Simulation summary

tantalum disilicide (TaSi2) (space group #180), K substitutional on Si (K_Si), rich limits from the elemental reference phases or the onset of spontaneous vacancy formation, neglecting secondary compound phases | PBEsol on r2SCAN geometries (remark: not checked against measurements) | solution energy (Ta-rich, K from bulk K): 5.77 eV | solution energy (Si-rich, K from bulk K): 6.64 eV
interstitial Pt in amorphous W36Si14N50, initially placed in the largest voids and relaxed, averaged over sites | RPBE on r2SCAN geometries (remark: not checked against measurements; a learned potential made the glass; the glass settled further at some sites) | solution energy (against bulk Pt): 0.71 eV
zirconium nitride (ZrN) (space group #225), Br interstitial (Br_i), ground-state configuration, Br kicks out N and occupies its site, 4 N + 6 Zr neighbours, host N off lattice sites, μ_Br from Br2(g) | DFT (r2SCAN) (remark: not checked against measurements; the small cell strains the interstitial, raising its energy) | solution energy (without zero-point energy): 8.88 eV | solution energy (with zero-point energy): 8.92 eV
titanium diboride (TiB2) (space group #191), Ta substitutional on Ti (Ta_Ti) | optB86b-vdW on r2SCAN geometries (remark: not checked against measurements; may not be converged with the cell's size) | solution energy (against bulk Ta and bulk Ti): 0.81 eV
OsAl (space group Pm-3m), Ti on Al's site, rich limits set by the pure elements or spontaneous vacancies, ignoring other compounds | RPBE on r2SCAN geometries (remark: not checked against measurements) | solution energy (Os-rich, Ti from bulk Ti): -1.58 eV | solution energy (Al-rich, Ti from bulk Ti): -0.85 eV
methylated silica glass (SiCOH) with equal numbers of methyl groups and Si atoms (simulation cell Si22C22O33H66), one Cl2 molecule, guest in the most stable position of one cell, its centre 1.91 Å from the nearest atom of the empty glass, nearest guest–host pair Cl–H at 2.68 Å | r2SCAN+rVV10 (remark: not checked against measurements; the glass is a bond-switching model; for the intact gas, which may also react with the glass) | solution energy (from the free gas, negative if bound): -0.43 eV | zero-point correction to the solution energy: 0.02 eV
molybdenum disilicide (MoSi2) (space group #139), S interstitial (S_i), lowest-energy site, S coordinated by 3 Si and 3 Mo, host Si pushed off lattice sites, S from H2S with H2 released | r2SCAN+rVV10 on rescaled r2SCAN geometries (remark: not checked against measurements) | solution energy (without zero-point energy): 6.55 eV | solution energy (with zero-point energy from r2SCAN): 6.49 eV
ZrC (space group Fm-3m), Os on C's site, rich limits set by the pure elements or spontaneous vacancies, ignoring other compounds | RPBE on r2SCAN geometries (remark: not checked against measurements) | solution energy (Zr-rich, Os from bulk Os): 6.15 eV | solution energy (C-rich, Os from bulk Os): 7.02 eV
Mo3Al (space group #223), Mg substitutional on Mo (Mg_Mo), rich limits from the elemental reference phases or the onset of spontaneous vacancy formation, neglecting secondary compound phases | PBEsol on r2SCAN geometries (remark: not checked against measurements) | solution energy (Mo-rich, Mg from bulk Mg): 1.90 eV | solution energy (Al-rich, Mg from bulk Mg): 1.58 eV
hafnium diboride (HfB2) (space group #191), Y substitutional on Hf (Y_Hf) | PBEsol on r2SCAN geometries (remark: not checked against measurements; may not be converged with the cell's size) | solution energy (against bulk Y and bulk Hf): 1.26 eV
an extra Zn atom in borophosphosilicate glass with three B and two P to 14 Si, charge +1, Fermi level at mid-gap, mean over cells' lowest sites | DD-PBE0 on r2SCAN geometries (remark: not checked against measurements; the glass is a bond-switching model) | solution energy (against a free Zn atom): -0.72 eV
TiAl3 (space group I4/mmm), K on Ti's site | RPBE on r2SCAN geometries (remark: not checked against measurements) | solution energy (against bulk K and bulk Ti): 5.20 eV
hafnium (Hf) (space group #194), Mn interstitial (Mn_i) | PBEsol on r2SCAN geometries (remark: not checked against measurements) | solution energy (against bulk Mn): 1.83 eV
interstitial Be in amorphous TaB2, initially placed in the largest voids and relaxed, averaged over sites | DFT (r2SCAN) (remark: not checked against measurements; a learned potential made the glass) | solution energy (against bulk Be): -0.03 eV
a-La2O3, one He atom, guest in the most stable position of one cell, its centre 2.68 Å from the nearest atom of the empty glass, nearest guest–host pair He–O at 2.75 Å | PBE0-D3(BJ) on r2SCAN+rVV10 geometries (remark: not checked against measurements; a learned potential made the glass) | solution energy (from the free gas, negative if bound): 0.11 eV
ZrB2 (space group P6/mmm), Zn on Zr's site, rich limits set by the pure elements or spontaneous vacancies, ignoring other compounds | RPBE on r2SCAN geometries (remark: not checked against measurements; may not be converged with the cell's size) | solution energy (Zr-rich, Zn from bulk Zn): 4.47 eV | solution energy (B-rich, Zn from bulk Zn): 1.48 eV
Mn interstitial in hydrogenated amorphous silicon carbonitride (a-SiCN:H, 39 at.% H), charge q = +2, E_F − E_VBM = E_g/2, mean of the per-cell minimum-energy sites | HSE06 on r2SCAN geometries (remark: not checked against measurements; the glass is a bond-switching model; the glass settled further in some cells) | solution energy (against a free Mn atom): -0.24 eV
tantalum hemicarbide (Ta2C) (space group #164), Cd substitutional on Ta (Cd_Ta) | RPBE on r2SCAN geometries (remark: not checked against measurements) | solution energy (against bulk Cd and bulk Ta): 3.77 eV
nickel monoaluminide (NiAl) (space group #221), K substitutional on Al (K_Al) | DFT (r2SCAN) (remark: not checked against measurements) | solution energy (against bulk K and bulk Al): 6.41 eV
diniobium nitride (Nb2N) (space group #162), Os substitutional on Nb (Os_Nb) | PBEsol on r2SCAN geometries (remark: not checked against measurements) | solution energy (against bulk Os and bulk Nb): 2.64 eV
interstitial Re in amorphous Mo2C, initially placed in the largest voids and relaxed, averaged over sites | PBEsol on r2SCAN geometries (remark: not checked against measurements; a learned potential made the glass) | solution energy (against bulk Re): 1.21 eV
a-Y2Si2O7, one Kr atom, guest in the most stable position of one cell, its centre 2.43 Å from the nearest atom of the empty glass, nearest guest–host pair Kr–O at 2.86 Å | r2SCAN+rVV10 (remark: not checked against measurements; a learned potential made the glass; bonds of the glass change) | solution energy (from the free gas, negative if bound): 0.83 eV | zero-point correction to the solution energy: 0.02 eV
interstitial Rh atom in normal-density a-SiO2 generated by bond switching, charge q = +3, E_F − E_VBM = E_g/2, mean of the per-cell minimum-energy sites | HSE06 on r2SCAN geometries (remark: not checked against measurements; the glass is a bond-switching model) | solution energy (against a free Rh atom): 5.32 eV
rhodium silicide (RhSi) (space group #62), vanadium substitutional on Rh, rich limits from the elemental reference phases or the onset of spontaneous vacancy formation, neglecting secondary compound phases | DFT (r2SCAN) (remark: not checked against measurements) | solution energy (Rh-rich, V from bulk V): 1.35 eV | solution energy (Si-rich, V from bulk V): -0.34 eV
ScAl (space group #221), La substitutional on Al (La_Al), rich limits from the elemental reference phases or the onset of spontaneous vacancy formation, neglecting secondary compound phases | DFT (r2SCAN) (remark: not checked against measurements; may not be converged with the cell's size) | solution energy (Sc-rich, La from bulk La): 1.82 eV | solution energy (Al-rich, La from bulk La): 2.80 eV
interstitial W in amorphous Al3O3N, q = 0, ensemble mean over amorphous models, lowest-energy site in each | r2SCAN+rVV10 on r2SCAN geometries (remark: not checked against measurements; a learned potential made the glass) | solution energy (against bulk W): 5.52 eV | solution energy (against a free W atom): -2.84 eV
nickel disilicide (NiSi2) (space group #225), Re substitutional on Ni (Re_Ni), rich limits from the elemental reference phases or the onset of spontaneous vacancy formation, neglecting secondary compound phases | RPBE on r2SCAN geometries (remark: not checked against measurements) | solution energy (Ni-rich, Re from bulk Re): 0.70 eV | solution energy (Si-rich, Re from bulk Re): -0.24 eV
Ti2AlC (space group #194), one Cl atom captured by the Ti monovacancy, Cl coordinated by 3 Ti, one Al displaced from its lattice site onto the Ti sublattice, vacancy formation energy included, Cl from HCl releasing H2, elemental Ti reference | DFT (r2SCAN) (remark: not checked against measurements) | solution energy (without zero-point energy): 2.57 eV | solution energy (with zero-point energy): 2.56 eV
an extra La atom in amorphous WO3, charge +3, Fermi level at mid-gap, mean over cells' lowest sites | HSE06 on r2SCAN geometries (remark: not checked against measurements; a learned potential made the glass; the glass settled further in some cells) | solution energy (against a free La atom): -15.75 eV
ditungsten carbide (W2C) (space group #162), Cd substitutional on W (Cd_W) | PBEsol on r2SCAN geometries (remark: not checked against measurements) | solution energy (against bulk Cd and bulk W): 2.70 eV
an extra In atom in amorphous Ru46W28N26, relaxed from the largest voids, mean over sites | DFT (r2SCAN) (remark: not checked against measurements; a learned potential made the glass; an estimate, as the glass settled further at some sites) | solution energy (against bulk In): 0.78 eV
trimolybdenum silicide (Mo3Si) (space group #223), Ag interstitial (Ag_i) | RPBE on r2SCAN geometries (remark: not checked against measurements; it pushes an atom of Si off its site) | solution energy (against bulk Ag): 7.65 eV